Calculated properties

[DFT-r2SCAN] Ag2InF6 (space group P42/mnm): mean Ag spin magnetic moment including the spin polarization it induces = 0.50 μB
[r2SCAN+rVV10] TlBiI4 (space group #15): E_hull = 38 meV per atom, cohesion energy = 2.34 eV/atom, ρ_calc = 5.77 g/cm^3, SOC-corrected formation energy = -0.472 eV/atom
[r2SCAN+rVV10] Mg(ClO4)2·2H2O (space group #12): effective hole mass parallel to b = 3.4 m0, hole effective mass perpendicular to the ab plane = 10 m0, hole effective mass along [100] = 30 m0
[DFT-r2SCAN] Ti5Fe4Cu (space group #123): V/N = 13 Å^3/atom
[DFT-r2SCAN] PdAu6Sn (space group #187): per-atom electron population of the occupied Pd(4d) states = 9.5, centroid of the occupied Pd 4d PDOS (EF = 0) = -2.05 eV, per-atom electron population of the occupied Au(5d) states = 9.7, centroid of the occupied Au 5d PDOS (EF = 0) = -4.42 eV, per-atom electron population of the occupied Sn(5s) states = 1.7, centroid of the occupied Sn 5s PDOS (EF = 0) = -7.37 eV
[DFT-r2SCAN] Hf2Co2Sn (space group #65): ρλ product along the least favorable axis = 42.4 ×10⁻¹⁶ Ω m²
[r2SCAN+U+rVV10] KPbTiCl6 (space group #9): occupied Ti 3d band center relative to the valence band maximum = -2.53 eV, per-atom electron population of the occupied Cl(3p) states = 5.5, occupied Cl 3p band center relative to the valence band maximum = -3.06 eV
[r2SCAN+rVV10 shifted to the HSE06 gap] C16H8F6O6S2 (space group #2): RI at 589 nm (vibration direction 49° from b) = 1.54, n (λ = 589 nm, E nearly ⊥ ab) = 1.99, index of refraction at 589 nm along a principal axis tilted 35° from a = 2.20